First-principles data

Q: What does DFT-PBEsol give for Al₂Ag₂TeSe₃ (Fmm2)?
A: The polycrystalline shear wave velocity is 1.816 km/s and the Debye temperature ΘD from the average sound velocity is 207.1 K.